Simulation summary

## α-aluminum oxide, vacancy–carbon complex (V_O–C_Al), spin magnetic moments of 0 and 1 μB in charge states +1 and 0, respectively, metastable in charge state +1
DFT-r2SCAN results
remark: it has rearranged away from the named sites; one charge is never the lowest (negative U); such values missed their lab check
structural relaxation energy of the q = +1 state from the atomic positions of the q = 0 state: 1.64 eV
Huang–Rhys factor on the q = +1 potential energy surface, starting from the q = 0 structure: 22
effective phonon energy ħΩ in charge state +1, along the +1/0 configuration coordinate: 69 meV
structural relaxation energy of the q = 0 state from the atomic positions of the q = +1 state: 1.73 eV
Huang–Rhys factor on the q = 0 potential energy surface, starting from the q = +1 structure: 24
effective phonon energy ħΩ in charge state 0, along the +1/0 configuration coordinate: 64 meV

## IGZO (P2/m, no. 10), oxygen–oxygen complex (O_i–O_i), ordered cations, spin moment of 0 μB in the 0 charge state and 1 μB in the -1 charge state, with the 0 state in a metastable geometry
DFT-HSE06 results
remark: a lower electronic state was found; it has rearranged away from the named sites; one charge is never the lowest (negative U); the pair isn't bound at some charges; such values missed their lab check
structural relaxation energy of the q = 0 state from the atomic positions of the q = -1 state: 2.60 eV

## β-silicon nitride, titanium–carbon complex (Ti_Si–C_Si), spin magnetic moments of 0 and 1 μB in charge states -2 and -3, respectively, metastable in charge state -3
DFT-r2SCAN results
remark: the spin is unsure; such values missed their lab check
structural relaxation energy of the q = -2 state from the atomic positions of the q = -3 state: 0.72 eV
Huang–Rhys factor on the q = -2 potential energy surface, starting from the q = -3 structure: 13
effective phonon energy ħΩ in charge state -2, along the -2/-3 configuration coordinate: 44 meV
structural relaxation energy of the q = -3 state from the atomic positions of the q = -2 state: 0.70 eV
Huang–Rhys factor on the q = -3 potential energy surface, starting from the q = -2 structure: 13
effective phonon energy ħΩ in charge state -3, along the -2/-3 configuration coordinate: 43 meV

## zinc-blende GaP (F-43m), Mo on Ga's site, net spin 2 μB at charge +1 and 1 μB at charge 0
DD-r2SCAN results
remark: such values missed their lab check
structural relaxation energy of the q = +1 state from the atomic positions of the q = 0 state: 0.09 eV
Huang–Rhys factor on the q = +1 potential energy surface, starting from the q = 0 structure: 3.4
effective phonon energy ħΩ in charge state +1, along the +1/0 configuration coordinate: 23 meV
structural relaxation energy of the q = 0 state from the atomic positions of the q = +1 state: 0.09 eV
Huang–Rhys factor on the q = 0 potential energy surface, starting from the q = +1 structure: 3.3
effective phonon energy ħΩ in charge state 0, along the +1/0 configuration coordinate: 23 meV

## monoclinic HfO2 (P21/c), interstitial Ni, net spin 0 μB at charge 0 and 1 μB at charge -1
HISS results
remark: a lower electronic state was found; one charge is never the lowest (negative U); from an extrapolated curve; such values missed their lab check
structural relaxation energy of the q = -1 state from the atomic positions of the q = 0 state: 1.01 eV
Huang–Rhys factor on the q = -1 potential energy surface, starting from the q = 0 structure: 26

## silicon, chlorine–arsenic complex (Cl_i–As_Si), spin magnetic moments of 1 and 0 μB in charge states +1 and 0, respectively, metastable in charge state 0
DFT-r2SCAN results
remark: one charge is never the lowest (negative U); such values missed their lab check
structural relaxation energy of the q = +1 state from the atomic positions of the q = 0 state: 0.28 eV
structural relaxation energy of the q = 0 state from the atomic positions of the q = +1 state: 0.14 eV

## alpha-quartz silicon dioxide, silver replacing silicon, spin magnetic moments of 1 and 0 μB in charge states -2 and -3, respectively, metastable in charge state -2
DD-r2SCAN results
remark: an unsure charge correction; such values missed their lab check
structural relaxation energy of the q = -2 state from the atomic positions of the q = -3 state: 1.85 eV
structural relaxation energy of the q = -3 state from the atomic positions of the q = -2 state: 1.49 eV

## HZO (Pc, no. 7), gold replacing hafnium, net magnetization 0 μB (q = -3), 1 μB (q = -4)
DFT-HSE06 results
remark: it has rearranged away from the named sites; one charge is never the lowest (negative U); from an extrapolated curve; such values missed their lab check
structural relaxation energy of the q = -4 state from the atomic positions of the q = -3 state: 1.54 eV
Huang–Rhys factor on the q = -4 potential energy surface, starting from the q = -3 structure: 72

## beta-Ga2O3 (C2/m), interstitial O, net spin 1 μB at charge -1 and 0 μB at charge -2, in a metastable form at charge -2
DD-r2SCAN results
remark: one charge is never the lowest (negative U); such values missed their lab check
structural relaxation energy of the q = -1 state from the atomic positions of the q = -2 state: 2.20 eV
structural relaxation energy of the q = -2 state from the atomic positions of the q = -1 state: 2.44 eV

## bixbyite yttria, vacancy on the yttrium sublattice, Y site type: 6 × O at mean 2.28 Å, spin polarization 0 μB at q = -1 and 1 μB at q = -2, metastable minimum used for q = -2
DFT-HSE06 results
remark: one charge is never the lowest (negative U); a lower electronic state was found; such values missed their lab check
structural relaxation energy of the q = -1 state from the atomic positions of the q = -2 state: 2.48 eV

## cubic indium(III) oxide, magnesium replacing indium, 6-coordinate In site, mean In–O bond length 2.19 Å, spin-only moments 2 μB (charge +1) and 1 μB (charge 0)
DD-r2SCAN results
remark: the same atoms are lower as another defect; from an extrapolated curve; such values missed their lab check
structural relaxation energy of the q = +1 state from the atomic positions of the q = 0 state: 0.98 eV
Huang–Rhys factor on the q = +1 potential energy surface, starting from the q = 0 structure: 34

## 4H-silicon carbide, hydrogen–titanium complex (H_i–Ti_Si), at the k site of Si, total magnetic moment 0 μ_B for q = +1 and 1 μ_B for q = 0
DD-r2SCAN results
remark: one charge is never the lowest (negative U); such values missed their lab check
structural relaxation energy of the q = +1 state from the atomic positions of the q = 0 state: 0.68 eV
structural relaxation energy of the q = 0 state from the atomic positions of the q = +1 state: 0.62 eV

## rutile germania, zinc replacing germanium, net magnetization 3 μB (q = +1), 2 μB (q = 0)
HISS results
remark: such values missed their lab check
structural relaxation energy of the q = +1 state from the atomic positions of the q = 0 state: 0.73 eV
Huang–Rhys factor on the q = +1 potential energy surface, starting from the q = 0 structure: 11
effective phonon energy ħΩ in charge state +1, along the +1/0 configuration coordinate: 52 meV
structural relaxation energy of the q = 0 state from the atomic positions of the q = +1 state: 0.81 eV
Huang–Rhys factor on the q = 0 potential energy surface, starting from the q = +1 structure: 12
effective phonon energy ħΩ in charge state 0, along the +1/0 configuration coordinate: 57 meV

## gallium(III) arsenide, chlorine replacing arsenic, net magnetization 1 μB (q = +1), 0 μB (q = 0)
DFT-HSE06 results
remark: one charge is never the lowest (negative U); from an extrapolated curve; such values missed their lab check
structural relaxation energy of the q = +1 state from the atomic positions of the q = 0 state: 1.14 eV

## gallium(III) nitride, fluorine–vacancy complex (F_i–V_Ga), net magnetization 0 μB (q = -2), 1 μB (q = -3)
DFT-r2SCAN results
remark: a lower electronic state was found; one charge is never the lowest (negative U); from an extrapolated curve; such values missed their lab check
structural relaxation energy of the q = -3 state from the atomic positions of the q = -2 state: 3.60 eV

## zinc(II) oxide, iron replacing zinc, net magnetization 5 μB (q = +1), 4 μB (q = 0)
DD-r2SCAN results
remark: from an extrapolated curve; such values missed their lab check
structural relaxation energy of the q = 0 state from the atomic positions of the q = +1 state: 0.98 eV
Huang–Rhys factor on the q = 0 potential energy surface, starting from the q = +1 structure: 17